DFT results

1. CuWTi (I4mm): PBEsol calculated band gap 0.0 eV
2. InZn3LaBa (P3m1): HSE03 lowest optical phonon at the zone centre (negative if imaginary) 41.31 cm⁻¹